DFT results

formula; system; theory; remark; result
Be-Zr co-doped wurtzite AlN with 8.33% Be and 8.33% Zr on the cation sites; stress-free, one quasi-random Al40Be4Zr4N48 cell, single domain; r2SCAN+rVV10; this method missed its lab check; "piezoelectric constant d33 8.7 pm/V; piezoelectric constant d31 -3.4 pm/V; piezoelectric constant d15 -2.7 pm/V; piezoelectric constant d33,f of a clamped film (along c) 6.10 pm/V"
polar orthorhombic (Pca21) Hf0.5Zr0.5O2 with uncompensated vacancies on 6.25% of the O sites; stress-free, one quasi-random Hf16Zr16O60 cell, single domain, axis 1 the long one and 3 along the polarization as counted from fluorite; r2SCAN+rVV10; not checked against measurements; "piezoelectric constant d33 -6.2 pm/V; piezoelectric constant d31 -0.9 pm/V; piezoelectric constant d32 -1.9 pm/V; piezoelectric constant d15 -2.0 pm/V; piezoelectric constant d24 7.2 pm/V; piezoelectric constant d33,f of a clamped film (along c) -7.18 pm/V"
polar orthorhombic (Pca21) ZrO2 with Lu on 6.25% of the cation sites and compensating vacancies on 1.56% of the O sites; stress-free, one quasi-random Zr30Lu2O63 cell, single domain, axis 1 the long one and 3 along the polarization as counted from fluorite; r2SCAN+rVV10; not checked against measurements; "piezoelectric constant d33 -2.3 pm/V; piezoelectric constant d31 -1.4 pm/V; piezoelectric constant d32 -3.2 pm/V; piezoelectric constant d15 -2.2 pm/V; piezoelectric constant d24 8.7 pm/V; piezoelectric constant d33,f of a clamped film (along c) -3.84 pm/V"
wurtzite Al0.67Sc0.33N with 2.08% Hf on the cation sublattice and 2.08% C on the anion sublattice; stress-free, one quasi-random Al31Sc16HfCN47 cell, single domain; r2SCAN+rVV10; this method missed its lab check; "piezoelectric constant d33 26.8 pm/V; piezoelectric constant d31 -9.4 pm/V; piezoelectric constant d15 -2.0 pm/V; piezoelectric constant d33,f of a clamped film (along c) 14.00 pm/V"